First-principles data

formula & space group & case & theory & remark & result \\
\hline
K₂NbRuO₆ & Fm3̄m, No. 225 & neutral O-site vacancy (V(O)), supercell size: 30 atoms & r²SCAN+rVV10 & - & density of states within about 0.4 eV of the Fermi level 0.462 states/eV per atom \\
TaIrSi & Pnma, No. 62 & Sb at the Si position (Sb(Si)), on 1 of 8 sublattice sites & vdW-DF-C09 & - & density of states within about 0.4 eV of the Fermi level 0.366 states/eV per atom \\
RuRh₂Pt & I4̄m2, No. 119 & neutral Rh on the Ru site (Rh(Ru)), supercell size: 32 atoms & GGA-PBEsol & - & density of states within about 0.4 eV of the Fermi level 1.242 states/eV per atom \\
CaRuGa₂ & R3̄m, No. 166 & Ag at the Ru position (Ag(Ru)), on 1 of 8 sublattice sites & r²SCAN+SOC & - & density of states within about 0.4 eV of the Fermi level 0.425 states/eV per atom \\
LiLaSn₂ & Cmcm, No. 63 & Lu at the La position (Lu(La)), dopant: Lu, 12.5% & r²SCAN & - & density of states within about 0.4 eV of the Fermi level 0.281 states/eV per atom \\
SrPt₂As₂(010) surface & P2₁/c, No. 14 & 6.7 Å slab & r²SCAN & - & density of states within about 0.4 eV of the Fermi level 0.534 states/eV per atom \\
Ca8PdAu5Zn2 & Fmm2 & - & GGA-PBEsol & - & density of states within about 0.4 eV of the Fermi level 0.548 states/eV per atom; energy of mixing from Ca4Au3Zn and Ca4Pd3Zn in the Pmm2 structure -0.193 meV/atom \\
VIr₂Te₄Se₂ & Cm, No. 8 & - & GGA-PBEsol & - & density of states within about 0.4 eV of the Fermi level 0.518 states/eV per atom; spin polarisation near the Fermi level 26.51 %; largest spin moment on one atom 1.321 μB; energy of mixing from VIr2Te6 and VIr2Se6 in the C2/m structure 32.44 meV/atom \\
TiNbSi₄ & C2/m, No. 12 & neutral Si-site vacancy (V(Si)) (next to 1 Nb, 4 Si and 3 Ti), supercell size: 36 atoms & WC & - & density of states within about 0.4 eV of the Fermi level 0.354 states/eV per atom \\
Ba₅InAl₅ & P6̄m2, No. 187 & - & HSE03 & - & density of states within about 0.4 eV of the Fermi level 0.584 states/eV per atom \\
Nb₃Co & Pm3̄n, No. 223 & - & LDA (VWN) & - & density of states within about 0.4 eV of the Fermi level 1.073 states/eV per atom \\
AuCu₅Sn₆ & P3̄m1, No. 164 & Sb at the Sn position (Sb(Sn)) (site 2 of 3), dopant: Sb, 5.56% & r²SCAN & - & density of states within about 0.4 eV of the Fermi level 0.309 states/eV per atom \\
Ti₄Co₇Si₆ & Im3̄m, No. 229 & - & GGA-PBEsol & - & density of states within about 0.4 eV of the Fermi level 0.734 states/eV per atom \\
U₂Co₂In & P4/mbm, No. 127 & Zn at the In position (Zn(In)), dopant: Zn, 16.7% & PBEsol+SOC & - & density of states within about 0.4 eV of the Fermi level 1.898 states/eV per atom \\
Pt₂CuAl₂ & P4/mbm, No. 127 & - & HSE & - & density of states within about 0.4 eV of the Fermi level 0.184 states/eV per atom \\
Bi2O2Te & I4/mmm & Br substituting for Te, 1 in 5 & GGA-PBEsol & - & density of states within about 0.4 eV of the Fermi level 0.130 states/eV per atom \\
Mg₅RhHg & C2/m, No. 12 & - & HSE & - & density of states within about 0.4 eV of the Fermi level 0.372 states/eV per atom \\
filled skutterudite SrRu₄Sb₁₂ & - & Ge at the Sb position (Ge(Sb)), on 1 of 24 sublattice sites & DFT-LDA & - & density of states within about 0.4 eV of the Fermi level 0.553 states/eV per atom \\
Ba₃Pt₇Sn₂ & C2/m, No. 12 & neutral Ba on the Pt site (Ba(Pt)) (6-fold site), supercell size: 36 atoms & r²SCAN+SOC & - & density of states within about 0.4 eV of the Fermi level 0.418 states/eV per atom \\
Fe₃CoPtNi₃ & Fmmm, No. 69 & neutral Pt-site vacancy (V(Pt)), supercell size: 32 atoms & GGA-PBEsol & - & density of states within about 0.4 eV of the Fermi level 0.956 states/eV per atom; spin polarisation near the Fermi level -40.95 %; net spin moment of the cell 47.09 μB; largest spin moment on one atom 2.803 μB \\
RhPtNiAl3 & P4mm & neutral Rh vacancy, 24-atom cell & LAK & - & density of states within about 0.4 eV of the Fermi level 0.405 states/eV per atom \\
CaMg₈ & I4/mmm, No. 139 & - & GGA-PBEsol & - & density of states within about 0.4 eV of the Fermi level 0.490 states/eV per atom \\
Rh₃Ge₂ & P3̄m1, No. 164 & neutral Rh-site vacancy (V(Rh)) (12-fold site), supercell size: 30 atoms & GGA-PBEsol & doubtful & density of states within about 0.4 eV of the Fermi level 0.327 states/eV per atom \\
ordered TiRhNiGa₀.₅Al₀.₅ & P4̄m2, No. 115 & - & r²SCAN+SOC & - & density of states within about 0.4 eV of the Fermi level 0.800 states/eV per atom \\